Simulation summary

Fe4CoGe2 [R-3m, no. 166] by PBEsol+DMFT => calculated band gap 0.00 eV